DFT results

Task: estimate the r2SCAN result for wurtzite-structure AlN with 8.33% of its cation sites occupied by Y (+1% biaxially strained (0001) film, disorder represented by a single Al44Y4N48 SQS, concerted polarization flip through the flat-layered hexagonal structure).
Answer: spontaneous polarization Ps (half the switched charge along c) 121.8 μC cm⁻²

Q: What does r²SCAN+rVV10 give for wurtzite AlN doped with O (6.25% of anion sites), charge-compensated by cation vacancies (2.08% of cation sites) ((0001) film at -2% biaxial strain, Al47N45O3 cell, uniform polarization reversal through the layered hexagonal structure)?
A: The spontaneous polarization Ps (half the switched charge along c) is 140.5 μC cm⁻², the mean anion displacement between the two polarization states, relative to the cations is 1.238 angstrom and the mean effective charge of an anion over its switching displacement is -2.85 e.